DFT results

InGaZnO$_4$ with an amorphous structure, O atom (bonded to 1 In, 1 Ga and 2 Zn; 2.68 Å from the defect) at interstitial H (charge -1; as H on metal; nearest metals Zn at 1.7 Å, In at 1.8 Å, Ga at 2.9 Å, Zn at 3.0 Å and In at 3.2 Å)
functional: LAK on r²SCAN geometries
remark: such values missed their lab check; a learned potential made the glass; usually not the lowest form at this charge; includes a lasting rearrangement of the glass
¹⁷O C_Q: 1.52 MHz